Calculated properties

DFT (PBEsol) run on BaMg2S3 [P-3m1] finished: lowest optical phonon frequency at Γ (imaginary shown as negative) = 83.42 cm^-1, mean electronic dielectric constant ε∞ = 5.868, isotropic average of the lattice thermal conductivity tensor at 300 K = 2.194 W/(m K), basal-plane (⊥ c) lattice thermal conductivity at T = 300 K = 2.243 W/(m K), κph ∥ c at 300 K = 2.096 W/(m K), orientation-averaged phonon thermal conductivity at 300 K for isotopically pure material = 2.209 W/(m K)